Computed values

| Formula | Symmetry | System | Functional | Phonon-limited resistivity at 300 K [μΩ cm] |
|---|---|---|---|---|
| Ti2ZrC3 | #71 | on the lattice of Ti2VC3 | r2SCAN | 10 |
| RuPt | #51 | on the lattice of RuRh | r2SCAN | 16 |